## WSi2/diamond(100) stack
r2SCAN with HSE06 band edges results
remark: this method failed its lab check
Schottky barrier to the conduction band: 4.41 eV
Schottky barrier to the valence band: 0.89 eV

## TiCu/InGaAs2(001) stack
r2SCAN with HSE06 band edges results
remark: this method failed its lab check
Schottky barrier to the conduction band: -0.17 eV
Schottky barrier to the valence band: 0.69 eV

## Co(0001) on YAlO3(001) (orthorhombic perovskite structure)
r2SCAN+rVV10 with HSE06 band edges results
Schottky barrier to the conduction band: 3.31 eV

## cubic Fe(110)/zircon GdVO4(100) interface
r2SCAN+rVV10 with HSE06 band edges results
remark: this method failed a lab check: a barrier's change between two metals on one substrate; 4f levels left out
Schottky barrier to the conduction band: 0.70 eV
Schottky barrier to the valence band: 3.76 eV

## fcc Co(100)/cubic ZnSe(100) interface
r2SCAN+rVV10 with HSE06 band edges results
remark: this method failed a lab check: a barrier's change between two metals on one substrate
Schottky barrier to the conduction band: 1.42 eV
Schottky barrier to the valence band: 0.93 eV
experiment: Co on ZnSe: Schottky barrier for electrons = 1.72 eV

## C49-TiSi2/Si(111) stack, with C segregated at the interface
r2SCAN with HSE06 band edges results
remark: this method failed its lab check
Schottky barrier to the conduction band: 0.49 eV
Schottky barrier to the valence band: 0.63 eV

## a-Ti0.8Tb0.2O1.38N0.35/4H-SiC stack
r2SCAN with hybrid band edges results
remark: a learned potential made the glass; this method failed a lab check: barrier for electrons; 4f levels left out
conduction band step from 4H-SiC to Ti0.8Tb0.2O1.38N0.35: -0.662 eV

## PdGe/3C-SiC(110) stack
r2SCAN with HSE06 band edges results
remark: this method failed its lab check
Schottky barrier to the conduction band: 0.76 eV
Schottky barrier to the valence band: 1.46 eV

## hexagonal MnSb(10-10)/orthorhombic GdScO3(001) interface
r2SCAN+rVV10 with HSE06 band edges results
remark: this method failed a lab check: a barrier's change between two metals on one substrate; 4f levels left out
Schottky barrier to the conduction band: 3.11 eV
Schottky barrier to the valence band: 3.17 eV

## TaN(11-20) (P-62m)/cubic GeTe(100) interface
r2SCAN+rVV10 with HSE06 band edges results
remark: this method failed a lab check: a barrier's change between two metals on one substrate
Schottky barrier to the conduction band: 0.68 eV
Schottky barrier to the valence band: -0.39 eV

## TiN(001) on BaWO4(101) (scheelite structure)
r2SCAN+rVV10 with HSE06 band edges results
Schottky barrier to the conduction band: 1.33 eV

## P63/m Nb3Te4(10-10) on R-3c Ba3W2O9(11-20)
r2SCAN+rVV10 with HSE06 band edges results
remark: this method failed a lab check: a barrier's change between two metals on one substrate
Schottky barrier to the conduction band: 0.70 eV
Schottky barrier to the valence band: 4.23 eV